Computed values

compound; theory; remark; result
LaSb (100)/Cr2AlC (0001) interface; r²SCAN+rVV10; -; "interface separation energy 2.53 J/m^2; minimum atom–atom distance between film and substrate 2.61 Å; contact potential difference Φ(film) − Φ(substrate) -0.906 eV"
InGaN2 (010) [wurtzite (10-10)]/Ca2SnO4 (010) interface; r²SCAN+rVV10; -; "interface separation energy 1.71 J/m^2; minimum atom–atom distance between film and substrate 2.07 Å; interface dipole barrier 0.301 eV"
TiO2 (101) [I41/amd]/OsP2 (010) interface, coincidence cell 2; r²SCAN+rVV10; -; "interface separation energy 0.898 J/m^2; minimum atom–atom distance between film and substrate 1.59 Å; interface dipole barrier 0.325 eV"
rhombohedral InSe (0001)/Mg2Sn (111) interface; r²SCAN+rVV10; -; "interface separation energy 0.389 J/m^2; minimum atom–atom distance between film and substrate 2.93 Å; interface dipole barrier 0.936 eV"
ferroelectric orthorhombic HfO2 (100)/Ca3SnO (100) interface; r²SCAN+rVV10; -; "interface separation energy 1.28 J/m^2; minimum atom–atom distance between film and substrate 2.12 Å; interface dipole barrier 2.34 eV"
GaSb (110)/ZnCr2O4 (110) interface; r²SCAN+rVV10; -; "interface separation energy 1.37 J/m^2; minimum atom–atom distance between film and substrate 1.89 Å; interface dipole barrier -0.334 eV"
P63mc AlN(10-10) on Fm-3m CaTe(100); r²SCAN+rVV10; -; "interface separation energy 0.746 J/m^2; minimum atom–atom distance between film and substrate 2.47 Å; interface dipole barrier 0.468 eV"
AgInS2 (101)/GaSb (110) interface; r²SCAN+rVV10; -; "interface separation energy 0.692 J/m^2; minimum atom–atom distance between film and substrate 2.37 Å; interface dipole barrier 0.690 eV"
HfS2 (0001)/CuSbS2 (001) interface, coincidence cell 2; r²SCAN+rVV10; -; "interface separation energy 0.276 J/m^2; minimum atom–atom distance between film and substrate 3.24 Å; interface dipole barrier 0.874 eV"
Sn (101)/YMg (100) interface, coincidence cell 4; r²SCAN+rVV10; -; "interface separation energy 2.43 J/m^2; minimum atom–atom distance between film and substrate 2.96 Å; contact potential difference Φ(film) − Φ(substrate) 1.24 eV"
P4/mmm MnAl(001) on Fm-3m NbN(100); r²SCAN+rVV10; -; "interface separation energy 2.16 J/m^2; minimum atom–atom distance between film and substrate 2.08 Å; contact potential difference Φ(film) − Φ(substrate) 0.658 eV"
ZrSi2 (010)/BeO (10-10) interface; r²SCAN+rVV10; this method failed a lab check: work of separation; interface separation energy 1.08 J/m^2
bilayer PtTe2; r²SCAN+rVV10; this method failed a lab check: work of separation; separation work 0.385 J/m^2
Li(110) on Ta2C(01−12) (anti-CdI2 structure); r²SCAN+rVV10; -; "work of interfacial separation per unit area 2.20 J/m^2; min(W_sep, 2γ_metal) 1.10 J/m^2; equilibrium contact angle 0 deg; interfacial distance 1.75 Å"
P-3m1 PtSe2(0001) on P42/mnm SnO2(100); r²SCAN+rVV10; this method failed a lab check: work of separation; interface separation energy 0.410 J/m^2
TiB2 (0001)/BaSi2O5 (100) interface; r²SCAN+rVV10; this method failed a lab check: work of separation; interface separation energy 0.376 J/m^2
P4/mmm TiAl(101) on Pnma SrCaSn(001); r²SCAN+rVV10; this method failed a lab check: work of separation; interface separation energy 1.56 J/m^2
P63/mmc AlTi4N3(0001) on P213 ZrOS(110); r²SCAN+rVV10; this method failed a lab check: work of separation; interface separation energy 2.69 J/m^2
Zn2V2O7 (021)/Si (110) interface; r²SCAN+rVV10; -; "interface separation energy 1.96 J/m^2; minimum atom–atom distance between film and substrate 1.68 Å; interface dipole barrier 0.797 eV"
Ti (0001)/Sb (0001) interface; r²SCAN+rVV10; -; "interface separation energy 1.99 J/m^2; minimum atom–atom distance between film and substrate 2.57 Å; contact potential difference Φ(film) − Φ(substrate) 0.497 eV"
I4/mmm KrF2(112) on F-43m BeS(110); r²SCAN+rVV10; -; "interface separation energy 1.54 J/m^2; minimum atom–atom distance between film and substrate 1.42 Å; interface dipole barrier 1.45 eV"
ZrGe (001)/BeO (10-10) interface; r²SCAN+rVV10; this method failed a lab check: work of separation; interface separation energy 0.690 J/m^2
BaTiSi3O9 (0001)/InGaO3 (10-10) interface, coincidence cell 2; r²SCAN+rVV10; -; "interface separation energy 1.64 J/m^2; minimum atom–atom distance between film and substrate 1.65 Å; interface dipole barrier 1.91 eV"
VB (010)/AuSn (10-11) interface, coincidence cell 3; r²SCAN+rVV10; -; "interface separation energy 3.50 J/m^2; minimum atom–atom distance between film and substrate 2.61 Å; contact potential difference Φ(film) − Φ(substrate) -0.277 eV"
CuBr (110)/CaF2 (110) interface; r²SCAN+rVV10; -; "interface separation energy 0.280 J/m^2; minimum atom–atom distance between film and substrate 2.08 Å; interface dipole barrier 1.60 eV"
LiI (100)/YN (100) interface; r²SCAN+rVV10; -; "interface separation energy 0.467 J/m^2; minimum atom–atom distance between film and substrate 1.98 Å; interface dipole barrier 0.423 eV"
Ca3VN3 (001)/AlAs (110) interface; r²SCAN+rVV10; -; "interface separation energy 1.50 J/m^2; minimum atom–atom distance between film and substrate 1.90 Å; interface dipole barrier -1.58 eV"
Pbcm CaNb2O4(100) on F-43m InP(100); r²SCAN+rVV10; -; "interface separation energy 1.26 J/m^2; minimum atom–atom distance between film and substrate 2.51 Å; interface dipole barrier -0.224 eV"
Sr3SnO (110)/TiN (100) interface; r²SCAN+rVV10; -; "interface separation energy 0.649 J/m^2; minimum atom–atom distance between film and substrate 2.57 Å; contact potential difference Φ(film) − Φ(substrate) -0.892 eV"
KI (100)/Rb2SnCl6 (100) interface; r²SCAN+rVV10; -; "interface separation energy 0.161 J/m^2; minimum atom–atom distance between film and substrate 3.14 Å; interface dipole barrier 0.314 eV"
Pm-3m ScRh3(100) on P21/c NdSe2(100); r²SCAN+rVV10; this method failed a lab check: work of separation; interface separation energy 2.11 J/m^2
Fd-3m ZnGa2O4(100) on Pm-3m RbAu(100), fit 2; r²SCAN+rVV10; -; "interface separation energy 1.68 J/m^2; minimum atom–atom distance between film and substrate 2.17 Å; interface dipole barrier 0.792 eV"